non-crystalline Si₃N₄ with 4.3 surface NH₂ and 4.3 surface NH per square nanometer, HfCl4 adsorbed on a full inhibitor layer of benzoic acid (bound by PhCOOH + NH2* → C7H5O2* + NH3; 4.3 per nm²), 1.16 nm² surface unit cell
functional: ωB97M-V//r²SCAN+rVV10
remark: not checked against measurements; one patch of a glass that a learned potential made; the slab has a lower form
molecular adsorption energy (negative if bound): -0.49 eV

silicon (100)-(2×1) surface, dimer dangling bonds each saturated by one H, reaction Si-H* + HfI4 → Si-HfI3* + HI (ligand exchange on a hydrogen-ended surface), surface cell area 1.18 nm²
functional: r²SCAN+rVV10
zero-point correction to the activation barrier (from the adsorbed state): -0.08 eV
zero-point correction to the transition-state energy (relative to the separated reactants): -0.08 eV
zero-point correction to the adsorption energy before reaction: 0.00 eV
zero-point correction to the reaction energy (from the separated reactants to the separated products): -0.07 eV

hydroxylated α-cristobalite SiO₂(101) (single silanols, 4.9 OH/nm²), surface O atom (bonded to Si, and to Si of the adsorbate; 0.4 Å below the adsorbate-free surface's top heavy atom) beside the adsorbed product of the step O-H* + Si(nPr)(OMe)3 → O-Si(nPr)(OMe)2* + MeOH, surface coverage 0.61 nm⁻²
functional: PBEsol ΔSCF on r²SCAN+rVV10 geometries
remark: its lab check passed, but had no case like this; the product may have lower forms
core-level O 1s binding energy (from the vacuum level of the adsorbate-free surface, calibrated to one measured line): 537.96 eV
core-level O 1s binding-energy shift (relative to the substrate's own line): 0.02 eV

InN, point defect Sb_In, 1×10²⁰ cm⁻³ of defects in the +2 charge state, neglecting phonon-carrier scattering
functional: PBEsol (partly with r²SCAN force constants) + T-matrix and Boltzmann transport
remark: the same calculation in r2SCAN missed its lab check on dopants that give free carriers; the defect's scattering is probably a little low; the host's gap nearly or wholly closes in this functional
mean phonon-defect scattering rate from the force-constant change alone (0.5 THz): 0.0070 ns⁻¹
mean phonon-defect scattering rate from the force-constant change alone (1 THz): 0.12 ns⁻¹
mean phonon-defect scattering rate from the force-constant change alone (1.5 THz): 0.64 ns⁻¹
mean phonon-defect scattering rate from the force-constant change alone (2 THz): 2.5 ns⁻¹
mean phonon-defect scattering rate from the force-constant change alone (3 THz): 19 ns⁻¹
mean phonon-defect scattering rate from the force-constant change alone (4 THz): 25 ns⁻¹

amorphous InGaZnO₄ with a low mass density of 5.24 g cm⁻³, Ga atom (neighbours O at 1.94, 1.95, 2.00 and 2.00 Å; H at 1.69 Å; nearest metal Zn at 2.91 Å; 1.69 Å from the defect) at an O vacancy holding two H (charge +2; as one H on metal and a hydroxyl; the missing O was bonded to 2 Ga and 1 Zn; nearest metals Ga at 1.9 Å, Ga at 1.9 Å, Zn at 2.6 Å, In at 3.6 Å and Ga at 3.8 Å)
functional: r²SCAN ΔSCF
remark: not checked against measurements; a learned potential made the glass; without the cell's charged background, about 0.2 eV higher per unit of positive charge
core-level Ga 2p binding-energy shift (relative to its element's mean in the defect-free film): 0.41 eV

Heusler Cu₂ZrAl, J ⟂ [101̄] within the (111) surface plane, single crystal, Fuchs-Sondheimer-type diffuse surfaces with p = 0
functional: r²SCAN + a Boltzmann size-effect model
remark: not checked against measurements; its bulk resistivity comes from a calculation that missed its lab check
square-wire resistivity at 295 K (5 nm wide): 41.6 μΩ cm
square-wire resistivity at 295 K (10 nm wide): 28.7 μΩ cm
square-wire resistivity at 295 K (20 nm wide): 22.4 μΩ cm

an isolated pair of neutral Ta and Os atoms, lowest electronic state found, spin-unrestricted
functional: scalar-relativistic r²SCAN
expectation value of S² (0.45 Å apart): 0.75
expectation value of S² (0.5 Å apart): 0.75
expectation value of S² (0.6 Å apart): 1.76
expectation value of S² (0.7 Å apart): 3.75
expectation value of S² (0.8 Å apart): 3.75
expectation value of S² (0.9 Å apart): 3.75

pair of bare Ru(0001) and, as its reference, amorphous SiO₂ with 4.1 OH/nm², initial uptake of tetrakis(dimethylamido)titanium after the inhibitor acetylacetone (enol) (100 Pa; a full layer wherever it stays), P_prec = 10 Pa
functional: transition-state theory on optB88-vdW//r²SCAN+rVV10 (no better than guessing on published processes)
remark: r2SCAN+rVV10 missed its lab check on sticking probabilities; first steps on ideal surfaces, not a film's selectivity; one patch of a glass that a learned potential made; the slab has a lower form; this approach missed its lab check on selectivity; uptake on SiO2 may be too high
log10 of the uptake rate on Ru(0001) over that on SiO2 (150 °C): -4.7
log10 of the uptake rate on Ru(0001) over that on SiO2 (250 °C): -5.9
log10 of the uptake rate on Ru(0001) over that on SiO2 (350 °C): -6.6

Ge_Mo defect 1.2 Å beneath the Si-terminated hexagonal MoSi₂(101̄1) surface, Ge displaced from the lattice site after relaxation
functional: rev-vdW-DF2
remark: this method missed its lab check on pure metals
substitution energy (Ge taken from solid Ge, Mo returned to solid Mo): 2.03 eV
segregation energy (from the like site 4.6 Å deep, negative if this site is favored): -2.48 eV

an adlayer of SiF on Pt(111), 1.29 nm² cell
functional: optB88-vdW//rev-vdW-DF2
remark: the surface itself rearranges
mean formation energy per adsorbate (7.0 per nm², against HF(g), SiH4(g) and H2(g)): -3.17 eV

ferroelectric Pca2_1 Hf₀.₅Zr₀.₅O₂(001) film sandwiched between W(110) electrodes under short-circuit conditions, 8 cation planes thick, ordered alloy, bcc W strained to fit the film, single domain, polarization counted from cubic fluorite, with Si in place of all the outermost cations at its top interface, at the bottom electrode
functional: TASK on r²SCAN+rVV10 geometries
remark: the same calculation in r2SCAN+rVV10 missed its lab check; an interface reacted; includes any change in the interface's bonding
change in the electron barrier on polarization switching (pointing away from the electrode minus toward it): -0.56 eV

gas-phase dissociative ionization e⁻ + AuMe(PF3) → AuMe + PF3⁺ + 2 e⁻
functional: ωB97M-V//ωB97X-D3(BJ)
remark: not checked against measurements
thermochemical threshold energy at 0 K: 12.84 eV